First-principles data

copper(II) hexafluorotitanate in Fm-3m, #225
functional: r2SCAN
calculated band gap: 0.00 eV

CoAg3Zn4 in P4/mmm
functional: PBEsol
calculated band gap: 0.00 eV

Al1 Co2 Si1 in Immm, #71
functional: r2SCAN
calculated band gap: 0.00 eV

Al2CO in R-3m, +2.25% biaxial strain in the (10-10) plane, other dimensions held
functional: TASK
calculated band gap: 1.93 eV

Cd2HgS2Te in Cm
functional: HLE16
calculated band gap: 1.07 eV

Bi1 Na2 Te4 Y1 in P2/m, #10, +2% biaxial strain in (100), no Poisson relaxation
functional: r2SCAN
calculated band gap: 1.60 eV

Br3 I1 in P-1, #2, under an applied pressure of 3 GPa
functional: r²SCAN+D3(BJ)
calculated band gap: 1.03 eV

Cs2 Ga1 Se6 Tl1 in Cm, #8
functional: HISS
calculated band gap: 1.03 eV